{"compound": "tetragonal Ti₂TaSi₂(1 0 1) surface", "space_group": "P4/mbm", "system": "9.0 Å thick layer", "method": "AM05", "density of electronic states g(E) within roughly 0.2 eV on either side of the Fermi level [states/eV per atom]": 0.702}
{"compound": "monoclinic In₂Al(0 0 1) surface", "space_group": "C2/c", "system": "13.3 Å thick layer", "method": "HISS", "density of electronic states g(E) within roughly 0.2 eV on either side of the Fermi level [states/eV per atom]": 0.376}
{"compound": "BaMgAl2Si", "space_group": "Imm2", "system": "(010) surface, 9.2 Å film", "method": "SCAN+rVV10", "remark": "doubtful", "density of electronic states g(E) within roughly 0.2 eV on either side of the Fermi level [states/eV per atom]": 0.573}
{"compound": "orthorhombic TiNiAl₂", "space_group": "Cmcm", "method": "PBEsol", "density of electronic states g(E) within roughly 0.2 eV on either side of the Fermi level [states/eV per atom]": 0.570, "VRH shear modulus G [GPa]": 70.14, "isotropic Young's modulus in the Voigt–Reuss–Hill (VRH) scheme [GPa]": 179.8, "Hill-averaged Poisson ratio": 0.282, "v_L (polycrystal) [km/s]": 7.017, "S-wave velocity of the polycrystalline material [km/s]": 3.868}
{"compound": "trigonal Ni₂Cu₇(10-10) surface", "space_group": "P-31m", "system": "15.0 Å thick layer", "method": "PBEsol", "density of electronic states g(E) within roughly 0.2 eV on either side of the Fermi level [states/eV per atom]": 0.572}
{"compound": "HfRuSi", "space_group": "Pnma", "system": "(010) surface, 4.0 Å film", "method": "mBEEF", "density of electronic states g(E) within roughly 0.2 eV on either side of the Fermi level [states/eV per atom]": 0.932}
{"compound": "Hf3Co2Au3", "space_group": "P-62m", "method": "N12", "density of electronic states g(E) within roughly 0.2 eV on either side of the Fermi level [states/eV per atom]": 0.606}
{"compound": "tetragonal MnNi₂(0 0 1) surface", "space_group": "I4₁/amd", "system": "16.2 Å thick layer", "method": "HSE06", "density of electronic states g(E) within roughly 0.2 eV on either side of the Fermi level [states/eV per atom]": 0.236, "spin polarization ratio near the Fermi energy [%]": -9.21, "largest on-site spin moment [Bohr magnetons]": 4.137}
{"compound": "tetragonal MnAg₃Se₄", "space_group": "I-42m", "method": "AM05", "density of electronic states g(E) within roughly 0.2 eV on either side of the Fermi level [states/eV per atom]": 0.579, "spin polarization ratio near the Fermi energy [%]": 55.54, "largest on-site spin moment [Bohr magnetons]": 2.976}
{"compound": "trigonal Nb₂C", "space_group": "P-3m1", "method": "PBEsol", "density of electronic states g(E) within roughly 0.2 eV on either side of the Fermi level [states/eV per atom]": 0.478}
{"compound": "La2Pd2Au3", "space_group": "C2/m", "system": "(001) surface, 20.1 Å film", "method": "LDA", "density of electronic states g(E) within roughly 0.2 eV on either side of the Fermi level [states/eV per atom]": 0.461}
{"compound": "HfAgZn", "system": "thin (100)-oriented layer, thickness: approx. 8 Å, indexing: ordered cell, substitution: Au for outermost Ag", "method": "r2SCAN-L", "density of electronic states g(E) within roughly 0.2 eV on either side of the Fermi level [states/eV per atom]": 0.836}
{"compound": "tetragonal Co₄NiIn₅(1 1 0) surface", "space_group": "P4/mmm", "system": "8.7 Å thick layer", "method": "HSE12", "density of electronic states g(E) within roughly 0.2 eV on either side of the Fermi level [states/eV per atom]": 0.199, "spin polarization ratio near the Fermi energy [%]": 11.68, "largest on-site spin moment [Bohr magnetons]": 1.929}
{"compound": "cubic MgLa₂Al", "space_group": "Fm-3m", "method": "r2SCAN+SOC", "density of electronic states g(E) within roughly 0.2 eV on either side of the Fermi level [states/eV per atom]": 0.763, "mean magnitude of the group velocity on the Fermi surface [10⁵ m/s]": 2.621}
{"compound": "tetragonal Co₄CuAl₅(1 0 1) surface", "space_group": "P4/mmm", "system": "11.1 Å thick layer", "method": "HSE12s", "density of electronic states g(E) within roughly 0.2 eV on either side of the Fermi level [states/eV per atom]": 0.211, "spin polarization ratio near the Fermi energy [%]": -25.78, "largest on-site spin moment [Bohr magnetons]": 2.053}
{"compound": "BaNi₂Si", "system": "thin (100)-oriented layer, t ≈ 10 Å, outermost Ba atoms replaced with Sr", "method": "HSE06", "density of electronic states g(E) within roughly 0.2 eV on either side of the Fermi level [states/eV per atom]": 0.323}